Computed values

In1 Ta3 (space group Pm-3n)
functional: r2SCAN
N(E) within ~0.2 eV of E_F: 1.383 states/eV per atom
relative energy vs. the P4/mmm polymorph: 76.97 meV per atom

TiTe2S (space group P21/m)
functional: r²SCAN+D3(BJ)-ATM
N(E) within ~0.2 eV of E_F: 0.244 states/eV per atom

Al2 La1 Zn2 (space group P4/mmm), on the lattice of SrZn2Al2
functional: LDA
N(E) within ~0.2 eV of E_F: 0.281 states/eV per atom

S1 Sn1 Te1 (space group C2/m), +0.8% biaxial strain in the (100) plane
functional: r²SCAN+rVV10
N(E) within ~0.2 eV of E_F: 0.155 states/eV per atom
energy difference ΔE with respect to the unstrained lattice: 1.134 meV per atom
⟨σ_∥⟩ (tension positive): 0.812 GPa